Compound; Symmetry; Case; Method; Remark; Maximum atom-resolved spin moment [μ_B]
Sr2TiVO6; P4/mmm; -; revTPSS; doubtful: the smearing may have much effect on the result; 0.861
chromium thiophosphate; C2/m; isolated sheet, 1 layer; DFT (LDA); -; 2.897
VOCl; Pmmn; sheet, 2 layers; r2SCAN+rVV10; -; 1.872
ilmenite-type manganese metastannate; -; -; mBJ; -; 4.525